An O atom (bonded to 3 In and 1 Zn; 3.12 Å from the defect) at an O vacancy (charge 0; the missing O was bonded to 3 In; nearest metals In at 1.9 Å, In at 2.0 Å, In at 2.5 Å, Zn at 3.0 Å and Zn at 3.1 Å) in non-crystalline In-Zn oxide of metal composition In:Zn = 2:1 was studied in LAK on r2SCAN geometries (remark: such values missed their lab check; a learned potential made the glass), where its ¹⁷O quadrupolar coupling constant C_Q equals 4.45 MHz.
A Ga atom (bonded to 4 O; 3.90 Å from the defect) at an O vacancy holding one H (charge -1; as H on metal; the missing O was bonded to 1 In, 1 Ga and 2 Zn; nearest metals Zn at 1.6 Å, Zn at 1.8 Å, Ga at 2.2 Å, In at 2.3 Å and Zn at 2.6 Å) in amorphous 1:3:6 indium-gallium-zinc oxide was studied in LAK on r2SCAN geometries (remark: such values missed their lab check; a learned potential made the glass; it may ionize in a larger cell; metals trap two of the electrons, and in HSE06 such forms are almost never as stable as charge +1), where its nuclear quadrupole coupling constant C_Q of ⁷¹Ga equals -7.9 MHz.
a reorganized amorphous HfO2 surface with fluorine after HF adsorption to a coverage of 6.7 nm⁻² (1.20 nm² surface cell) was studied in r2SCAN+rVV10 (remark: a rebuilt layer, which a real surface needn't reach; from a provisional projection; one patch of a glass that a learned potential made), where its average ICOHP of intact back bonds to F and O before modification, for surface Hf that bonds to 1 added F equals -4.98 eV.
Within RPBE//r2SCAN+rVV10, the reaction 1/2 F2(g) → F(surface) on Si(111):F (one F atop each top-layer Si atom) at an added F coverage of 5.2 per nm² (1.15 nm² surface cell) (remark: r2SCAN+rVV10 missed its lab check on metals; a rebuilt layer, which a real surface needn't reach) is found to have a cumulative average reaction energy up to this coverage, starting from zero of -3.43 eV and a mean reaction energy between 3.5 nm⁻² and this coverage of -3.52 eV.
Within ωB97X-D3(BJ), the gas-phase adduct of MoCl5 with PH3 preceding protonolysis to Mo(PH2)Cl4 and HCl (multiplicity = 2) is found to have a H–Cl distance (bond formed in the reaction) of 3.01 Å and a H-Cl Mayer bond order (bond formed by the reaction) of 0.00.
Hg on the Al site in aluminum nitride (charge 0, spin 1/2, about C3v symmetry, nucleus: Al with 4 N at 1.89 to 1.92 Å, 7.17 Å from the atom with the most spin) was studied in PBEsol on HSE06 geometries, where its ²⁷Al nuclear quadrupole coupling constant (NQCC) equals 2.62 MHz and its spin-up minus spin-down electron count in the atom's Voronoi cell equals 0.004 electrons.
Within G0W0@ωB97X-D3(BJ)//ωB97X-D3(BJ), gaseous Y(NMe2)3 (name: tris(dimethylamido)yttrium) (remark: not checked against measurements) is found to have a binding energy of occupied level 1 counted down from the HOMO, degenerate levels counted once of 7.5 eV, a binding energy of occupied level 2 counted down from the HOMO, degenerate levels counted once of 7.9 eV, a binding energy of occupied level 3 counted down from the HOMO, degenerate levels counted once of 10.2 eV, a binding energy of occupied level 4 counted down from the HOMO, degenerate levels counted once of 10.5 eV, a binding energy of occupied level 5 counted down from the HOMO, degenerate levels counted once of 12.4 eV and a binding energy of occupied level 6 counted down from the HOMO, degenerate levels counted once of 12.7 eV.
the reaction RhCl(CO)2* → RhCl(CO)* + CO* on Al/Rh-terminated RhAl(110) precovered with 5.9 CH3 per nm² (1.01 nm² cell) was studied in harmonic transition-state theory on rev-vdW-DF2 (remark: this method missed its lab check on clean surfaces' barriers; it may split as it lands; may be too fast, as any rise to the separated fragments isn't counted), where its log10(kf/s⁻¹) at 200 °C equals 9.3, its log10(kf/s⁻¹) at 300 °C equals 9.9 and its log10(kf/s⁻¹) at 400 °C equals 10.3.